Simulation summary

Compound  Space group  System  Theory  Remark  Net spin moment of the cell [μB]
Sb2SeTe2  Pnma, No. 62  As incorporated on the Se sublattice, 1/8 substitution  r²SCAN  doubtful  1